Simulation summary

With MACE-MPA-0 (machine-learned potential), we obtain for rock-salt tantalum(IV) carbide (under uniaxial strain of +3.6% in the [001] direction, other dimensions fixed) an E$_{strain}$ of 29.55 meV atom⁻¹ and a stress along the uniaxial loading direction (positive for tension) of 22.12 GPa.